DFT (PBE) run on Tl2SnF6 in P-3m1 finished: heat of formation = -2.25 eV/atom
DFT (r2SCAN) run on CdHg2SeTe2(11-20) surface in P3m1, 4.6 Å film finished: theoretical band-gap energy = 1.79 eV
DFT-LDA run on ordered PbGe2.5Si2.5 in P3m1, V_Ge^× center (site 3 of 5), 36-atom cell, from the pure elements finished: E_form = 3.38 eV
rev-vdW-DF2 run on Mo2Sn2S5Se3 in Cm finished: theoretical band-gap energy = 0.00 eV
PBE+D3(BJ) run on W2V2S7Se in Pm finished: cell length a = 5.488 Å, cell parameter along the b axis = 3.165 Å, c-axis length = 11.91 Å
DFT-LDA run on Cs3HF2 in Immm finished: θ_D from elastic constants = 175.8 K
hybrid DFT (HSE06) run on Ge4H, 2D slab, with Br for the outermost H finished: ionization potential = 5.89 eV
DFT (PBE) run on W3Ag in P2/m, V_Ag^× center, 24-atom cell finished: near-Fermi-level density of states (DOS, window half-width ≈ 0.4 eV) = 0.694 states/eV per atom
DFT-LDA run on BaPbN2C2S2Cl2 in Pm finished: heat of formation = -0.88 eV/atom
MACE-MPA-0 (machine-learned potential) run on Sr2HfSnO6 in I4/m, V_O^× center (4-fold site), 30-atom cell, from the pure elements finished: E_form = 4.90 eV
DFT (r2SCAN) run on V2AlO4 in Imma, Ti_V center (6-fold site), 1 in 8 finished: energy of substitution = -0.73 eV
SCAN run on BaPbMoWO8 in I-4 finished: heat of formation = -2.44 eV/atom